Simulation summary

single W adatom on free-standing pristine monolayer h-BN under 2% biaxial tensile strain, as adsorbed
functional: r2SCAN+rVV10
atoms-in-molecules (AIM) charge on W: 0.10 e
site-projected moment of W (Hirshfeld scheme): 5.51 Bohr magnetons
net spin moment: 6 Bohr magnetons
distance of closest approach between W and N atoms: 2.64 Å
distance of closest approach between W and B atoms: 3.00 Å

ruthenium (space group Fm-3m), substitutional W on the Ru site at the (111) intrinsic stacking fault
functional: r2SCAN (VASP)
Bader charge on W at the site closest to the fault plane: 0.9 e
distance from W on the site closest to the fault plane to its nearest Ru neighbor: 2.627 Å
W off-site displacement (site nearest the fault plane): 0.01 Å
Q_Bader(W), far from the fault: 0.9 e
minimum W–Ru distance far from the fault plane: 2.687 Å
W off-site displacement (far from the fault plane): 0.00 Å

adsorbate-free W (110) facet, surface W atom (bonded to 10 W, and to Al of the adsorbate; level with the adsorbate-free surface's top heavy atom; one of 3 alike) beside reacted AlEt3 (split into C2H5Al (on W) and 2 × C2H5 (on W)), 0.88 nm⁻² coverage
functional: r2SCAN on r2SCAN+rVV10 geometries
remark: other products may be lower
net Bader charge of the tungsten atom in the ground state: -0.39 e
final-state Bader charge of W, including the core-hole charge: -1.00 e
full span of initial-state W 4f7/2 XPS shifts within the set of like atoms (highest − lowest): 0.26 eV

2H-tungsten diselenide, Cl–O defect pair (Cl_Se–O_Se), 2H phase, at the experimental lattice parameters, q = +1
functional: DFT-r2SCAN
W Bader charge averaged over 3 atoms located 1.8 Å from the center of the defect: 1.32 e
Se Bader charge averaged over 6 atoms located 3.5 Å from the center of the defect: -0.53 e
Se Bader charge averaged over 5 atoms located 3.8 Å from the center of the defect: -0.52 e

Cu (space group Fm-3m), cleavage through a sheet of W on Cu sites in the (111) plane, 4.52 W per nm² or 1 per 4 primitive cells of the plane, neutral cell, cut between atomic planes 2.06 Å apart, with W in the crystal before cleaving
functional: DFT-r2SCAN
partial charge on tungsten from Bader analysis: 0.52 e
shortest tungsten-copper distance: 2.527 Å
atomic magnetic moment of tungsten: 0.78 Bohr magnetons
sheet-normal dilatation: 0.16 Å

amorphous HfO₂ with a surface OH density of 6.7 nm⁻², W atom (bonded to 6 F, and to O of the surface) of intact adsorbed WF6, 0.84 nm⁻² coverage
functional: r2SCAN on r2SCAN+rVV10 geometries
remark: one small patch, and a learned potential made the glass; partly dissociated, with a bond stretched by over 18%; a bond of the surface opens; less sure, as electrons probably drifted into a level that the hole pulls down
final-state Bader charge of W, including the core-hole charge: 3.13 e
Bader electron gain ΔN of the adsorbate in response to core ionization (overestimates the transferred charge): 0.47

bare (010) surface of NiSi (space group Pnma, b < a and b < c), W atom (in Cl4W; bonded to 4 Cl, and to Si and 2 Ni of the surface) of reacted WCl6 (split into Cl4W (on Ni and Si) and 2 × Cl (on Si)), 0.89 nm⁻² coverage
functional: r2SCAN on r2SCAN+rVV10 geometries
remark: the thin slab distorts; the surface is metastable, as it has a lower form; other products may be lower
net Bader charge of the tungsten atom in the ground state: 1.49 e
final-state Bader charge of W, including the core-hole charge: 0.98 e
Bader electron gain ΔN of the adsorbate in response to core ionization (overestimates the transferred charge): 1.33

β-Si₃N₄(0001) (6.0 NH₂/nm², 6.0 NH/nm²), W atom (in F5W; bonded to 5 F, and to N of the surface) of the adsorbed product of the step N-H* + WF6 → N-WF5* + HF, 0.67 nm⁻² coverage
functional: r2SCAN on r2SCAN+rVV10 geometries
remark: the product may have lower forms; less sure, as electrons probably drifted into a level that the hole pulls down
final-state Bader charge of W, including the core-hole charge: 2.99 e
Bader electron gain ΔN of the adsorbate in response to core ionization (overestimates the transferred charge): 0.62